| compound | system | method | remark | result |
|---|---|---|---|---|
| wurtzite AlN alloyed with La at 33.3% of the cation sites | (0001)-oriented film at +3% biaxial strain, single Al32La16N48 special quasirandom structure, monodomain | r2SCAN+rVV10 | this method missed its lab check | piezoelectric constant d33,f of a clamped film (along its normal) 6.39 pm/V |
| Ca-Ti co-doped wurtzite AlN with 8.33% Ca and 8.33% Ti on the cation sites | (0001)-oriented film at 0% biaxial strain, single Al40Ca4Ti4N48 special quasirandom structure, monodomain | DFT-LDA | the same calculation in r2SCAN+rVV10 missed its lab check | piezoelectric constant d33,f of a clamped film (along its normal) 6.59 pm/V |
| Pca2₁ ZrO2 with 6.25% Al on cation sites, compensated by vacancies on 1.56% of O sites | (111) thin film under +1% epitaxial strain, equal biaxial, one Zr30Al2O63 SQS supercell, single-domain, Cartesian 1 along the longest lattice vector of the polar cell, 3 along +P with fluorite as the zero of polarization | DFT-LDA | not checked against measurements | piezoelectric constant d33,f of a clamped film (along its normal) -0.31 pm/V |
| Pca2_1 ZrO2:(Gd,Ga) with 6.25% Gd and 6.25% Ga on the cation sublattice and 3.12% charge-compensating V_O on the O sublattice | zero external stress, one Zr28Gd2Ga2O62 SQS supercell, one domain, index 1 for the long axis and 3 for the polar axis, pointing along P relative to fluorite | r2SCAN meta-GGA | not checked against measurements; functionals disagree widely | piezoelectric constant d33,f of a clamped film (along c) 6.30 pm/V |
| Mg-Ti co-doped wurtzite AlN with 16.7% Mg and 16.7% Ti on the cation sites | (0001)-oriented film at -2% biaxial strain, single Al32Mg8Ti8N48 special quasirandom structure, monodomain | r2SCAN+rVV10 | this method missed its lab check | piezoelectric constant d33,f of a clamped film (along its normal) 4.19 pm/V |
| ZrO2 (Pca2₁) doped with Ce at 12.5% of the cation sublattice | (111) thin film under -2% epitaxial strain, equal biaxial, one Zr28Ce4O64 SQS supercell, single-domain, Cartesian 1 along the longest lattice vector of the polar cell, 3 along +P with fluorite as the zero of polarization | DFT-LDA | not checked against measurements | piezoelectric constant d33,f of a clamped film (along its normal) -4.54 pm/V |
| wurtzite AlN alloyed with In at 16.7% of the cation sites | (0001)-oriented film at +1% biaxial strain, single Al40In8N48 special quasirandom structure, monodomain | r2SCAN+rVV10 | this method missed its lab check | piezoelectric constant d33,f of a clamped film (along its normal) 4.61 pm/V |
| wurtzite ZnO alloyed with Mg at 66.7% of the cation sites | (0001)-oriented film at -3% biaxial strain, single Mg32Zn16O48 special quasirandom structure, monodomain | r2SCAN meta-GGA | the same calculation in r2SCAN+rVV10 missed its lab check | piezoelectric constant d33,f of a clamped film (along its normal) 4.60 pm/V |
| HfO2 (Pca2₁) doped with Ti at 6.25% of the cation sublattice | (111) thin film under -2% epitaxial strain, equal biaxial, one Hf30Ti2O64 SQS supercell, single-domain, Cartesian 1 along the longest lattice vector of the polar cell, 3 along +P with fluorite as the zero of polarization | r2SCAN meta-GGA | not checked against measurements | piezoelectric constant d33,f of a clamped film (along its normal) -2.26 pm/V |
| Pca2₁ HfO2 with 6.25% Y on cation sites, compensated by vacancies on 1.56% of O sites | (001) thin film under +1% epitaxial strain, equal biaxial, one Hf30Y2O63 SQS supercell, single-domain, Cartesian 1 along the longest lattice vector of the polar cell, 3 along +P with fluorite as the zero of polarization | r2SCAN meta-GGA | not checked against measurements | piezoelectric constant d33,f of a clamped film (along its normal) -4.11 pm/V |
| Mg-Si co-doped wurtzite AlN with 8.33% Mg and 8.33% Si on the cation sites | (0001)-oriented film at +3% biaxial strain, single Al40Mg4Si4N48 special quasirandom structure, monodomain | DFT-LDA | the same calculation in r2SCAN+rVV10 missed its lab check | piezoelectric constant d33,f of a clamped film (along its normal) 9.19 pm/V |
| wurtzite ZnO alloyed with Be at 25% of the cation sites | (0001)-oriented film at -2% biaxial strain, single Zn36Be12O48 special quasirandom structure, monodomain | DFT-LDA | the same calculation in r2SCAN+rVV10 missed its lab check; linear only in small strains | piezoelectric constant d33,f of a clamped film (along its normal) 2.78 pm/V |
| Hf0.5Zr0.5O2 (Pca2₁) doped with Ce at 6.25% of the cation sublattice | (111) thin film under -3% epitaxial strain, equal biaxial, one Hf15Zr15Ce2O64 SQS supercell, single-domain, Cartesian 1 along the longest lattice vector of the polar cell, 3 along +P with fluorite as the zero of polarization | r2SCAN+rVV10 | not checked against measurements | piezoelectric constant d33,f of a clamped film (along its normal) -5.02 pm/V |
| polar orthorhombic (Pca21) Hf0.5Zr0.5O2 with La on 6.25% of the cation sites and Ta on 6.25% of the cation sites | (001) thin film under 0% epitaxial strain, equal biaxial, one Hf14Zr14La2Ta2O64 SQS supercell, single-domain, Cartesian 1 along the longest lattice vector of the polar cell, 3 along +P with fluorite as the zero of polarization | DFT (PBEsol) | not checked against measurements | piezoelectric constant d33,f of a clamped film (along its normal) -4.52 pm/V |
| wurtzite AlN alloyed with Y at 8.33% of the cation sites | (0001)-oriented film at -1% biaxial strain, single Al44Y4N48 special quasirandom structure, monodomain | r2SCAN+rVV10 | this method missed its lab check | piezoelectric constant d33,f of a clamped film (along its normal) 4.32 pm/V |
| polar orthorhombic (Pca21) HfO2 with Mg on 3.12% of the cation sites and compensating vacancies on 1.56% of the O sites | (001) film at +1% biaxial strain, one quasi-random Hf31MgO63 cell, single domain, axis 1 the long one and 3 along the polarization as counted from fluorite | r2SCAN+rVV10 | not checked against measurements | piezoelectric constant d33,f of a clamped film (along its normal) -4.08 pm/V |
| Mg-Ti co-doped wurtzite GaN with 8.33% Mg and 8.33% Ti on the cation sites | (0001)-oriented film at -2% biaxial strain, single Ga40Mg4Ti4N48 special quasirandom structure, monodomain | r2SCAN meta-GGA | the same calculation in r2SCAN+rVV10 missed its lab check | piezoelectric constant d33,f of a clamped film (along its normal) 1.57 pm/V |
| ZrO2 (Pca2₁) doped with Ti at 6.25% of the cation sublattice | (111) thin film under -1% epitaxial strain, equal biaxial, one Zr30Ti2O64 SQS supercell, single-domain, Cartesian 1 along the longest lattice vector of the polar cell, 3 along +P with fluorite as the zero of polarization | DFT (PBEsol) | not checked against measurements | piezoelectric constant d33,f of a clamped film (along its normal) -2.22 pm/V |
| Pca2₁ Hf0.5Zr0.5O2 with 6.25% Er on cation sites, compensated by vacancies on 1.56% of O sites | (111) thin film under 0% epitaxial strain, equal biaxial, one Hf15Zr15Er2O63 SQS supercell, single-domain, Cartesian 1 along the longest lattice vector of the polar cell, 3 along +P with fluorite as the zero of polarization | r2SCAN+rVV10 | not checked against measurements | piezoelectric constant d33,f of a clamped film (along its normal) -1.93 pm/V |
| polar orthorhombic (Pca21) ZrO2 with Al on 12.5% of the cation sites and Nb on 12.5% of the cation sites | stress-free, one quasi-random Zr24Al4Nb4O64 cell, single domain, axis 1 the long one and 3 along the polarization as counted from fluorite | r2SCAN meta-GGA | not checked against measurements | piezoelectric constant d33,f of a clamped film (along c) -6.18 pm/V |
| wurtzite GaN with Zn on 8.33% of the cation sites and Zr on 8.33% of the cation sites | (0001) film at 0% biaxial strain, one quasi-random Ga40Zn4Zr4N48 cell, single domain | DFT (PBEsol) | the same calculation in r2SCAN+rVV10 missed its lab check | piezoelectric constant d33,f of a clamped film (along its normal) 3.76 pm/V |
| Mg-Ta co-doped wurtzite AlN with 25% Mg and 12.5% Ta on the cation sites | (0001)-oriented film at -1% biaxial strain, single Al30Mg12Ta6N48 special quasirandom structure, monodomain | DFT (PBEsol) | the same calculation in r2SCAN+rVV10 missed its lab check | piezoelectric constant d33,f of a clamped film (along its normal) 7.75 pm/V |
| polar orthorhombic (Pca21) HfO2 with Ce on 6.25% of the cation sites | (001) film at -2% biaxial strain, one quasi-random Hf30Ce2O64 cell, single domain, axis 1 the long one and 3 along the polarization as counted from fluorite | DFT-LDA | not checked against measurements | piezoelectric constant d33,f of a clamped film (along its normal) -2.40 pm/V |
| Mg-Ti co-doped wurtzite AlN with 8.33% Mg and 8.33% Ti on the cation sites | (0001)-oriented film at +1% biaxial strain, single Al40Mg4Ti4N48 special quasirandom structure, monodomain | DFT (PBEsol) | the same calculation in r2SCAN+rVV10 missed its lab check | piezoelectric constant d33,f of a clamped film (along its normal) 8.63 pm/V |